Simulation summary

Ba2Pd6SbP (R-3m) | r2SCAN (remark: metallic, and in good metals electrons carry most of the heat) | bulk modulus divided by modulus of rigidity 3.38 | longitudinal wave speed c_L 3.95 km/s | shear sound velocity 1.82 km/s | mean sound velocity v_m 2.05 km/s | θ_D 217 K | minimum lattice thermal conductivity κ_min 0.53 W/m·K
ZnMn3(P2O7)2 (P21/c, No. 14) | r2SCAN+U | bulk modulus divided by modulus of rigidity 2.21 | longitudinal wave speed c_L 6.16 km/s | shear sound velocity 3.27 km/s | mean sound velocity v_m 3.65 km/s | θ_D 485 K | minimum lattice thermal conductivity κ_min 1.4 W/m·K
inverse spinel copper(II) ferrite (Imma, No. 74) | r2SCAN+U | bulk modulus divided by modulus of rigidity 2.74 | longitudinal wave speed c_L 7.08 km/s | shear sound velocity 3.51 km/s | mean sound velocity v_m 3.94 km/s | θ_D 534 K | minimum lattice thermal conductivity κ_min 1.6 W/m·K
Ag6TaVS8 (P-4m2, No. 115) | r2SCAN+rVV10 | bulk modulus divided by modulus of rigidity 2.70 | longitudinal wave speed c_L 2.99 km/s | shear sound velocity 1.49 km/s | mean sound velocity v_m 1.67 km/s | θ_D 166 K | minimum lattice thermal conductivity κ_min 0.37 W/m·K
RhGaGe (Ima2, No. 46) | r2SCAN (remark: metallic, and in good metals electrons carry most of the heat) | bulk modulus divided by modulus of rigidity 2.65 | longitudinal wave speed c_L 5.03 km/s | shear sound velocity 2.52 km/s | mean sound velocity v_m 2.82 km/s | θ_D 336 K | minimum lattice thermal conductivity κ_min 0.90 W/m·K
Nd2SiO5 (neodymium oxyorthosilicate) (P21/c, No. 14) | r2SCAN | bulk modulus divided by modulus of rigidity 2.14 | longitudinal wave speed c_L 5.58 km/s | shear sound velocity 2.99 km/s | mean sound velocity v_m 3.34 km/s | θ_D 414 K | minimum lattice thermal conductivity κ_min 1.1 W/m·K
Sr2Rh4Ga3Sn (P-4m2) | r2SCAN (remark: metallic, and in good metals electrons carry most of the heat) | bulk modulus divided by modulus of rigidity 3.25 | longitudinal wave speed c_L 4.33 km/s | shear sound velocity 2.02 km/s | mean sound velocity v_m 2.28 km/s | θ_D 251 K | minimum lattice thermal conductivity κ_min 0.64 W/m·K
Ho(OH)2Cl (P21/m, No. 11) | r2SCAN+rVV10 | bulk modulus divided by modulus of rigidity 1.91 | longitudinal wave speed c_L 4.29 km/s | shear sound velocity 2.38 km/s | mean sound velocity v_m 2.65 km/s | θ_D 351 K | minimum lattice thermal conductivity κ_min 0.99 W/m·K